formula & case & functional & remark & stable charge state q at EF = EV (4H-SiC) [e] & equilibrium defect charge with EF aligned to the bottom of the conduction band of 4H-SiC [e] \\
\hline
O vacancy in the near-interface region of SiO₂ on polar-face 4H-SiC & a-SiO₂, 2.6 Å from interface 1 with the Si-terminated (0001) face of 4H-SiC, 2-Si-bonded site & r2SCAN meta-GGA & one site in one model; shallow levels aren't counted & 2 & 0.00 \\